* Nb4Co3Ir (I4/mmm), -1.5% uniaxial strain along [110]: HSE06 hybrid DFT mean density of states in a window of roughly ±0.2 eV centred on E_F 0.759 states/eV per atom, strain energy per atom 0.833 meV per atom, applied uniaxial stress (σ > 0 for tension) -1.285 GPa
* GaZnTiHf (I-4m2): MS-B86bl mean density of states in a window of roughly ±0.2 eV centred on E_F 0.758 states/eV per atom, mean magnitude of the group velocity on the Fermi surface 3.481 10⁵ m/s
* MoV2TaS6 (R3), at 5 GPa: TASK mean density of states in a window of roughly ±0.2 eV centred on E_F 0.692 states/eV per atom
* CuLa (P6_3/mmc): WC mean density of states in a window of roughly ±0.2 eV centred on E_F 1.277 states/eV per atom, mean magnitude of the group velocity on the Fermi surface 3.010 10⁵ m/s
* SrMg2Cu2 (I4/mmm): MS2 mean density of states in a window of roughly ±0.2 eV centred on E_F 0.542 states/eV per atom
* NbRh2Cu (P4/mmm): r2SCAN meta-GGA mean density of states in a window of roughly ±0.2 eV centred on E_F 0.233 states/eV per atom, mean magnitude of the group velocity on the Fermi surface 5.133 10⁵ m/s, free-carrier plasma energy averaged over all directions 3.768 eV, in-plane Drude plasma frequency 3.896 eV, unscreened plasma frequency along c 3.498 eV, orientationally averaged ρλ figure of merit 22.47 10⁻¹⁶ Ω m²
* Ru5NbSi4 (P4/mmm): DFT (PBEsol) (remark: doubtful) mean density of states in a window of roughly ±0.2 eV centred on E_F 0.345 states/eV per atom
* RuW2 (Cmmm): HSE06 hybrid DFT mean density of states in a window of roughly ±0.2 eV centred on E_F 0.559 states/eV per atom
* La2Ag2SiAl (P3m1): HSE03 mean density of states in a window of roughly ±0.2 eV centred on E_F 0.517 states/eV per atom
* Rh4VMg3 (R-3m): r2SCAN meta-GGA mean density of states in a window of roughly ±0.2 eV centred on E_F 0.442 states/eV per atom
* PtCu4 (C2/m): DFT-LDA mean density of states in a window of roughly ±0.2 eV centred on E_F 0.336 states/eV per atom
* NiPdP (P-62m): optB88-vdW mean density of states in a window of roughly ±0.2 eV centred on E_F 0.647 states/eV per atom
* trigonal BaSi2 (P-3m1): r2SCAN meta-GGA mean density of states in a window of roughly ±0.2 eV centred on E_F 0.279 states/eV per atom, mean magnitude of the group velocity on the Fermi surface 5.681 10⁵ m/s, free-carrier plasma energy averaged over all directions 3.371 eV, in-plane Drude plasma frequency 3.601 eV, unscreened plasma frequency along c 2.856 eV, orientationally averaged ρλ figure of merit 29.12 10⁻¹⁶ Ω m²
* ZnSc3O (Pm-3m): r²SCAN+rVV10 mean density of states in a window of roughly ±0.2 eV centred on E_F 0.417 states/eV per atom, free-carrier plasma energy averaged over all directions 3.048 eV, orientationally averaged ρλ figure of merit 19.65 10⁻¹⁶ Ω m²
* Ti6O (P-31m), +2.4% uniaxial strain along [0001]: DFT (PBEsol) mean density of states in a window of roughly ±0.2 eV centred on E_F 0.797 states/eV per atom, strain energy per atom 6.255 meV per atom, applied uniaxial stress (σ > 0 for tension) 5.384 GPa
* Sn2Ru2LaCa (P4mm): r2SCAN meta-GGA mean density of states in a window of roughly ±0.2 eV centred on E_F 0.571 states/eV per atom
* TaVCSe2 (P3m1): vdW-DF-C09 mean density of states in a window of roughly ±0.2 eV centred on E_F 0.224 states/eV per atom
* InHf2S (R3m): BLYP mean density of states in a window of roughly ±0.2 eV centred on E_F 0.539 states/eV per atom, mean magnitude of the group velocity on the Fermi surface 3.974 10⁵ m/s
* Ni2P (P-62m): revTPSS mean density of states in a window of roughly ±0.2 eV centred on E_F 0.580 states/eV per atom
* rock-salt ZrO: LAK mean density of states in a window of roughly ±0.2 eV centred on E_F 0.487 states/eV per atom, mean magnitude of the group velocity on the Fermi surface 7.234 10⁵ m/s
* SnIn3Ca2 (Cm): DFT (PBEsol) mean density of states in a window of roughly ±0.2 eV centred on E_F 0.401 states/eV per atom, free-carrier plasma energy averaged over all directions 3.816 eV, orientationally averaged ρλ figure of merit 22.14 10⁻¹⁶ Ω m²
* AlNi2 (Cmc2_1), at 2.5 GPa: r2SCAN meta-GGA mean density of states in a window of roughly ±0.2 eV centred on E_F 0.708 states/eV per atom
* Ag2MoWTa4 (Amm2): HSE12s+SOC mean density of states in a window of roughly ±0.2 eV centred on E_F 0.607 states/eV per atom
* IrPdCuAl (F-43m), +0.5% uniaxial strain along [110]: r2SCAN meta-GGA mean density of states in a window of roughly ±0.2 eV centred on E_F 0.356 states/eV per atom, mean magnitude of the group velocity on the Fermi surface 5.735 10⁵ m/s, strain energy per atom 0.226 meV per atom, applied uniaxial stress (σ > 0 for tension) 1.101 GPa
* Al2ZnPt5 (Cmmm): rSCAN mean density of states in a window of roughly ±0.2 eV centred on E_F 0.160 states/eV per atom
* Cu4NbLi (F-43m): HSE06 hybrid DFT mean density of states in a window of roughly ±0.2 eV centred on E_F 0.523 states/eV per atom
* CuGePTe (R3m): vdW-DF3-opt2 mean density of states in a window of roughly ±0.2 eV centred on E_F 0.331 states/eV per atom, mean magnitude of the group velocity on the Fermi surface 4.454 10⁵ m/s
* Zr2ScSi (I-4m2), on the lattice of ScZr2Al: r2SCAN meta-GGA mean density of states in a window of roughly ±0.2 eV centred on E_F 1.064 states/eV per atom, mean magnitude of the group velocity on the Fermi surface 2.567 10⁵ m/s, free-carrier plasma energy averaged over all directions 3.317 eV, in-plane Drude plasma frequency 3.627 eV, unscreened plasma frequency along c 2.590 eV, orientationally averaged ρλ figure of merit 13.11 10⁻¹⁶ Ω m²
* NbTaGe (Fmmm): HSE06 hybrid DFT mean density of states in a window of roughly ±0.2 eV centred on E_F 0.472 states/eV per atom
* Ru5Re3 (P-6m2): HSE06 hybrid DFT mean density of states in a window of roughly ±0.2 eV centred on E_F 0.550 states/eV per atom
* AlIn4PSb4 (R3m), on the lattice of Ga4AlPSb4: BLYP mean density of states in a window of roughly ±0.2 eV centred on E_F 0.030 states/eV per atom
* PbZnCu2Te4 (I-42m): DFT-LDA mean density of states in a window of roughly ±0.2 eV centred on E_F 0.317 states/eV per atom